DFT results

When an O atom (bonded to 1 In and 2 Ga; 3.00 Å from the defect) at interstitial H (charge -1; as H on metal; nearest metals In at 1.9 Å, In at 2.0 Å, Zn at 2.2 Å, Ga at 3.2 Å and Zn at 3.3 Å) in amorphous InGaZnO4 of low density (5.53 g/cm³) is calculated with r²SCAN (remark: not checked against measurements; a learned potential made the glass; usually not the lowest form at this charge; without the cell's charged background, about 0.2 eV higher per unit of positive charge; with the core hole its sign may differ), the initial-state chemical shift of the O 1s binding energy from its mean in the defect-free film is -0.07 eV and the ΔE$_B$(O 1s, initial state) with respect to the same site in the defect-free cell is -0.36 eV.

We ran transition-state theory on HSE06-D3(BJ)//r2SCAN+rVV10 on the reaction C6H5O* + H* → phenol at a full inhibitor layer of phenol (bound by phenol + OH* → C6H5O* + H2O; 3.6 per nm²) on a-Al$_2$O$_3$ with an OH site density of 7.2 sites/nm² (in-plane cell area 1.11 nm²) (remark: r2SCAN+rVV10 missed its lab check on layers' densities and losses; one patch of a glass that a learned potential made; the slab has a lower form) and found that its Arrhenius activation energy in the forward direction at 250 °C is 0.49 eV, its base-10 logarithm of the forward rate constant in s⁻¹ at 250 °C is 7.7, its log10 of the back-reaction rate constant in s⁻¹ at 250 °C is 11.2, its Arrhenius activation energy for product desorption into the gas phase at 250 °C is 0.80 eV and its log10 of the rate coefficient for desorption of the gaseous product in s⁻¹ at 250 °C is 9.9.